First-principles data

compound	symmetry	method	absorption of a small sphere in water (400 to 700 nm) [μm²/μm³]	absorption of a small sphere in water (700 to 1350 nm) [μm²/μm³]
MgPd7Sb2	I4/mmm	r2SCAN meta-GGA	18	5.1
Ca2PdAl3	P63/mmc	r2SCAN meta-GGA	19	5.5
Ca2RhGa7	P-4m2	r2SCAN meta-GGA	12	5.8
CaPdAl4	No. 63	r2SCAN meta-GGA	14	4.5
La2Pd4InGa	P-3m1	r2SCAN meta-GGA	24	6.0
Na2Pt3Ga	No. 166	r2SCAN meta-GGA	18	6.4
SrPtAu	Imma	r2SCAN meta-GGA	21	4.4
Ir6Ga3Sn2B2	No. 189	r2SCAN meta-GGA	14	8.1